DFT results

When the band of the O-H stretch of weakly hydrogen-bonded OH bonded to Si (the higher in wavenumber of 2 such; 2 modes per cell) at the reacting site before the step O-H* + GaMe3 → O-GaMe2* + CH4 on α-cristobalite SiO₂(101) with a single-silanol density of 4.9 nm⁻² (1.6 nm² supercell) is calculated with PBEsol, the average length of the stretching bonds is 0.979 Å.